We ran rev-vdW-DF2 on AlH(CH<sub>3</sub>)<sub>2</sub>Cl on Al-terminated Al<sub>3</sub>Ti(110) and found that its net Bader charge on the adsorbate is -1.36 e, its work function change on adsorption (one adsorbate per 1.4 nm²) is -0.03 eV and its highest harmonic wavenumber of the adsorbate is 3009 cm-1.
We ran r2SCAN+rVV10 on O2 adsorbed on β-Si3N4(0001) with 6.0 F and 6.0 NH per nm² (coverage 0.67 per nm², intact) and found that its net Bader charge on the adsorbate is 0.00 e, its vacuum level shift on adsorption is -0.04 eV and its magnitude of the adsorbate's Hirshfeld spin moment is 1.98 μB.
When SiH<sub>3</sub>SiH/TiSi(210) (Si termination, lattice parameters b < c < a) is calculated with rev-vdW-DF2, the net Bader charge on the adsorbate is -0.69 e, the work function change on adsorption (one adsorbate per 0.97 nm²) is 0.28 eV and the highest harmonic wavenumber of the adsorbate is 2064 cm-1.
When Hf(OMe)4 adsorbed on α-cristobalite SiO2(101) with 2.4 OSiMe3 and 2.4 OH per nm² (non-dissociative adsorption, θ = 0.61 nm⁻²) is calculated with r2SCAN+rVV10 (remark: one of several forms of this termination), the net Bader charge on the adsorbate is 0.02 e and the vacuum level shift on adsorption is -0.19 eV.
When surface-bound RuO(acac) on Ru(10-15) (acac: acetylacetonate) is calculated with rev-vdW-DF2, the net Bader charge on the adsorbate is -1.06 e, the work function change on adsorption (one adsorbate per 1.35 nm²) is -0.25 eV and the highest harmonic wavenumber of the adsorbate is 3045 cm-1.
When CH2N adsorbed on Co(0001) is calculated with rev-vdW-DF2, the net Bader charge on the adsorbate is -0.65 e, the work function change on adsorption (one adsorbate per 0.85 nm²) is -0.42 eV and the highest harmonic wavenumber of the adsorbate is 3067 cm-1.
When C<sub>2</sub>H<sub>2</sub>(ads) on I-precovered Rh(111) with an I areal density of 4.0 × 10^14 cm⁻² (cell cross-section 1.01 nm^2) is calculated with rev-vdW-DF2, the net Bader charge on the adsorbate is -0.29 e, the work function change on adsorption is 0.01 eV and the highest harmonic wavenumber of the adsorbate is 3017 cm-1.
When CoH(PF<sub>3</sub>)<sub>2</sub> adsorbed on the Co/Si termination of CoSi(100) is calculated with rev-vdW-DF2, the net Bader charge on the adsorbate is -0.56 e, the work function change on adsorption (one adsorbate per 1.17 nm²) is 0.50 eV and the highest harmonic wavenumber of the adsorbate is 1223 cm-1.
We ran r2SCAN+rVV10 on 3-hexyne adsorbed on bare Cu2O(111) (non-dissociative adsorption, θ = 0.81 nm⁻²) (remark: the surface is metastable, as it has a lower form; a bond of the surface opens) and found that its net Bader charge on the adsorbate is 0.23 e and its vacuum level shift on adsorption is -0.59 eV.
We ran rev-vdW-DF2 on atomic molybdenum on the Mo(321) surface precovered with chlorine at 7.2 atoms/nm² (cell cross-section 1.11 nm^2) and found that its net Bader charge on the adsorbate is 0.43 e, its work function change on adsorption is -0.13 eV and its highest harmonic wavenumber of the adsorbate is 197 cm-1.
We ran r2SCAN+rVV10 on AlCl3 adsorption on GaN(0001) with Cl coverage of three quarters relative to the top Ga atoms (coverage 0.95 per nm², intact) (remark: the slab has an unscreened polarization field) and found that its net Bader charge on the adsorbate is 0.01 e and its vacuum level shift on adsorption is 0.87 eV.
We ran rev-vdW-DF2 on cyclo[CCHCHCHCH]* on Al/Rh-terminated RhAl(110) and found that its net Bader charge on the adsorbate is -0.98 e, its work function change on adsorption (one adsorbate per 1.01 nm²) is -0.30 eV and its highest harmonic wavenumber of the adsorbate is 3118 cm-1.
We ran rev-vdW-DF2 on SiBr<sub>2</sub>Cl on Si-terminated Mo<sub>5</sub>Si<sub>3</sub>(110) and found that its net Bader charge on the adsorbate is -0.41 e, its work function change on adsorption (one adsorbate per 1.01 nm²) is 0.33 eV and its highest harmonic wavenumber of the adsorbate is 404 cm-1.
When SiIN(C(CH<sub>3</sub>)(NCH<sub>3</sub>))(CH<sub>3</sub>) on NiSi<sub>2</sub>(111) with Si termination is calculated with rev-vdW-DF2, the net Bader charge on the adsorbate is -0.24 e, the work function change on adsorption (one adsorbate per 1.15 nm²) is -1.20 eV and the highest harmonic wavenumber of the adsorbate is 3073 cm-1.
When the SiHCl/Ir(111) adsorption system is calculated with rev-vdW-DF2, the net Bader charge on the adsorbate is 0.82 e, the work function change on adsorption (one adsorbate per 1.03 nm²) is -0.34 eV and the highest harmonic wavenumber of the adsorbate is 2134 cm-1.
We ran rev-vdW-DF2 on SiHI(ads) on hex. MoSi<sub>2</sub>(10-11) (Si-term.) (remark: the surface itself rearranges; some starts fell apart, so it may be short-lived) and found that its net Bader charge on the adsorbate is -0.10 e, its work function change on adsorption (one adsorbate per 1.07 nm²) is -0.22 eV and its highest harmonic wavenumber of the adsorbate is 2103 cm-1.
We ran rev-vdW-DF2 on Ti(CH3NCH2)(N(CH3)2)3 adsorbed on Si-terminated C54-TiSi2(111) and found that its net Bader charge on the adsorbate is -1.19 e, its work function change on adsorption (one adsorbate per 1.82 nm²) is -1.03 eV and its highest harmonic wavenumber of the adsorbate is 3028 cm-1.
When the CH<sub>2</sub>CCH/Cu(111) adsorption system is calculated with rev-vdW-DF2, the net Bader charge on the adsorbate is -0.45 e, the work function change on adsorption (one adsorbate per 0.9 nm²) is -0.71 eV and the highest harmonic wavenumber of the adsorbate is 3092 cm-1.
When HfI<sub>2</sub> adsorbed on the Hf/N termination of HfN(100) is calculated with rev-vdW-DF2, the net Bader charge on the adsorbate is -0.31 e, the work function change on adsorption (one adsorbate per 1.03 nm²) is 0.61 eV and the highest harmonic wavenumber of the adsorbate is 175 cm-1.
We ran r2SCAN+rVV10 on MeOH adsorbed on bare monoclinic HfO2(-111) (non-dissociative adsorption, θ = 0.76 nm⁻²) and found that its net Bader charge on the adsorbate is -0.01 e and its vacuum level shift on adsorption is -0.36 eV.
We ran rev-vdW-DF2 on Al(CH<sub>3</sub>)<sub>3</sub> on Al-terminated θ-CuAl<sub>2</sub>(001) with 6.8 preadsorbed CH<sub>3</sub> per nm² (cell cross-section 1.46 nm^2) (remark: the surface itself rearranges) and found that its net Bader charge on the adsorbate is -0.01 e, its work function change on adsorption is 0.20 eV and its highest harmonic wavenumber of the adsorbate is 3002 cm-1.
We ran r2SCAN+rVV10 on Co(CO)<sub>3</sub>(NO)(ads) on surface-fluorinated α-phase Al<sub>2</sub>O<sub>3</sub>(0001) with 15.3 bridging F per 100 Å² (non-dissociative adsorption, θ = 0.73 nm⁻²) and found that its net Bader charge on the adsorbate is 0.02 e and its vacuum level shift on adsorption is 0.06 eV.
We ran r2SCAN+rVV10 on TiCl<sub>4</sub> on AlN(0001) where each top Al atom carries either NH<sub>2</sub> (three in four) or NH<sub>3</sub> (one in four) (non-dissociative adsorption, θ = 1.00 nm⁻²) (remark: the slab has an unscreened polarization field) and found that its net Bader charge on the adsorbate is -0.03 e and its vacuum level shift on adsorption is 0.18 eV.
When H<sub>2</sub>O adsorption on the pristine WC(0001) slab with W termination (non-dissociative adsorption, θ = 1.14 nm⁻²) is calculated with r2SCAN+rVV10, the net Bader charge on the adsorbate is -0.01 e and the work function change on adsorption is -0.67 eV.